orthorhombic SrCaPt₂Ga₄ (Amm2) was studied in DFT-r2SCAN, where its interband imaginary permittivity ε″ at 3 eV equals 10 and its interband imaginary permittivity ε″ at 5 eV equals 5.6. monoclinic Ba₆AsN₂Br₃ (C2/m) was studied in r2SCAN+rVV10, where its conduction-band effective mass at 13° from [10−1] equals 0.59 m_0, its conduction-band effective mass at 7° from [101] equals 0.71 m_0 and its electron effective mass along b equals 0.83 m_0. monoclinic Rb₂KUO₄ (C2/m) was studied in r2SCAN+U, where its shortest U–O distance equals 2.03 Å, its shortest K–O distance equals 2.70 Å and its shortest Rb–O distance equals 2.80 Å. Within r2SCAN+rVV10, tetragonal BaFeP (P4/nmm) is found to have a ħω_p of 1.70 eV, a r.m.s. Fermi speed of 2.19 ×10⁵ m/s, an electrical resistivity times electron MFP of 41.5 ×10⁻¹⁶ Ω m², a minimum plasma frequency of 1.27 eV, a highest plasma frequency ωp in any direction of 1.87 eV and a product of resistivity and electron mean free path along the most favourable axis of 35.0 ×10⁻¹⁶ Ω m². Within DFT-r2SCAN, Hf5MoIn2 (I4/mmm) is found to have an electron occupation of the 5p subshell per indium atom of 2.4 and a DOS-weighted average of E − EF over occupied In 5p states of -2.58 eV. Within DFT-r2SCAN, orthorhombic K₂MgHF₃ (Immm) is found to have a computed minimum direct energy gap of 6.31 eV. Within DFT-HSE06, monoclinic RaYAgS₃ (C2/m) is found to have a computed minimum direct energy gap of 2.03 eV, a computed band gap with SOC of 1.98 eV and a computed minimum direct band gap with spin-orbit coupling of 2.02 eV. triclinic K(O₂)₄ (P1) was studied in DFT-r2SCAN, where its mean atomic volume equals 16.5 Å³/atom. Mg2TiPd9 (P4/mmm) was studied in DFT-r2SCAN, where its reflectivity at 450 nm equals 57 %, its reflectivity at 550 nm equals 66 %, its reflectivity at 633 nm equals 67 % and its reflectivity at 650 nm equals 67 %. Within DFT-r2SCAN, monoclinic CoSnS (P2₁/c) is found to have a hole effective mass perpendicular to the ab plane of 0.35 m_0, a hole effective mass along the a axis of 0.45 m_0 and a mh* along b of 0.50 m_0. Within DFT-r2SCAN, orthorhombic hafnium titanate (HfTiO₄) (Cmmm) is found to have an elastic stiffness C11 of 471 GPa, an elastic stiffness C12 of 20.9 GPa, an elastic stiffness C13 of 194 GPa, an elastic stiffness C22 of 482 GPa, an elastic stiffness C23 of 122 GPa and an elastic stiffness C33 of 487 GPa. Within r2SCAN+rVV10, rhombohedral La₄GeS₃ (R-3m) is found to have a mean ε2 over 800–2500 nm (interband only, no Drude term) of 18. Within DFT-r2SCAN, rhombohedral Y₂Pt₆GaB (R-3m) is found to have a shortest Pt–B distance of 2.09 Å, a shortest Pt–Ga distance of 2.51 Å and a shortest Y–Pt distance of 3.01 Å. Within r2SCAN+rVV10, triclinic C₂₆H₃₄Br₂N₂ (P-1) is found to have a mean atoms-in-molecules (AIM) basin volume for C of 9.2 Å3, a mean atoms-in-molecules (AIM) basin volume for H of 6.8 Å3, a mean atoms-in-molecules (AIM) basin volume for N of 12.1 Å3 and a mean atoms-in-molecules (AIM) basin volume for Br of 38.2 Å3. Within DFT-r2SCAN, orthorhombic SrCaSi (Pnma) is found to have a bulk/shear modulus ratio of 1.49, a longitudinal wave speed cL of 4.98 km s⁻¹, a transverse acoustic velocity of 2.96 km s⁻¹, an average sound velocity of 3.28 km s⁻¹, a Debye temperature of 313 K and a minimum lattice thermal conductivity κ_min of 0.62 W/mK. orthorhombic Mg₃Hf₅ (Pmm2) was studied in DFT-r2SCAN, where its NN Hf–Hf separation equals 3.05 Å and its NN Mg–Mg separation equals 3.12 Å.